Computed values

According to PBE, orthorhombic Ga2Cd3Pt3 in Pmm2, no. 25 has a formation energy from the elements of -0.26 eV per atom.
According to r2SCAN, Al2NP in P3m1 (-2.25% biaxial strain in the (10-10) plane) has a volume of 14.5 Å3/atom.
According to GFN1-xTB (tight binding), monoclinic ordered Ga0.75Al0.25N in Cm, no. 8 (ε_biax = +1% in the (001) plane) has an E(ε) − E(0) of 1.364 meV per atom and an average in-plane stress (σxx + σyy)/2 (tensile > 0) of 1.691 GPa.
At the PW91 level, hexagonal CuBa2S3 in P-6, no. 174 shows a magnetic moment of 0.16 Bohr magnetons per atom.
According to r2SCAN, hexagonal NbGaGe2 in P6_3mc, no. 186 has a formation energy from the elements of 0.23 eV per atom.
According to HSE06@PBE, monoclinic PdCs2I2F4 in C2/m, no. 12 (biaxially strained by +2.4% in the (010) plane, cell otherwise fixed) has a calculated electronic band gap of 1.53 eV.
At the MACE-MPA-0+D3(BJ) (machine-learned potential) level, trigonal ordered In0.75Ga0.25Te in P3m1, no. 156 shows a C44 of 8.26 GPa and a Poisson's ratio (Voigt–Reuss–Hill average) of 0.271.
At the PW91 level, a two-dimensional (2D) nanosheet of ordered InTe0.25S0.75 (biaxial in-plane strain ε = +2%) (remark: doubtful) shows an E_vac − E_CBM of 4.01 eV.
At the PBE+U level, Sc3NiO6 in Cmc21 shows a volume of 11.3 Å3/atom.
At the PBEsol level, orthorhombic Ca2Sr2As2O in Cmm2, no. 35 (biaxially strained by +2% in the (100) plane, cell otherwise fixed) shows a conduction-band effective mass of 0.28 m_e.
According to LDA, tetragonal Sn2SrPbO6 in P4/mmm, no. 123 has a bulk modulus B of 175 GPa.
According to PBEsol, cubic manganese nickel nitride (Mn3NiN) in Pm-3m, no. 221 (uniaxially strained by -1.5% along [001]) (remark: doubtful) has a magnetic moment of 1.39 Bohr magnetons per atom.
At the LDA level, Cs2NaAlCl6 in Fm-3m shows a volume of 24.8 Å3/atom.
According to PBE+U, Gd6Pd7Au in R-3 has a magnetic moment of 3.11 Bohr magnetons per atom.
Experimentally, ZrO2 (phase not stated) has a density of 6.1 g/cm³ (ceramic, hot isostatically pressed). According to PBEsol, rutile-type zirconium oxide has a lattice constant a of 4.854 Å, a unit cell dimension c of 3.243 Å, a crystallographic density Dx of 5.356 g cm⁻³, an average nearest-neighbor distance of 2.098 Å and a smallest separation between any zirconium atom and another atom of 2.098 Å.
According to r²SCAN+D3(BJ), trigonal ordered Ga0.5Al0.5N in P3m1, no. 156 (under 0.5 GPa) has a volume of 11.0 Å3/atom.